formula	space group	system	method	frequency of the lowest Γ-point optical mode (negative values denote imaginary frequencies) [cm⁻¹]
La4Sc	R-3m	at 2 GPa	r²SCAN	21.58
Ta2W2Cu	C2/m	on the lattice of Ta2W2Mo	PET-MAD-S 1.6 (machine-learned potential)	77.29
Mg2Cd5STe6	R3m	-	GGA-PBEsol	16.39
Pd3Zn	I4/mmm	-	r²SCAN	124.5
CoPdNi4	P3m1	+2.4% uniaxial strain along [11-20], other dimensions held	GGA-PBEsol	65.43
NbIr3	P6_3/mmc	on the lattice of WIr3	HSE	123.3
Ti4IrAg	P4/mmm	-	HSE	86.60
Co2NiAl3	C2/m	-	DFT-LDA	169.2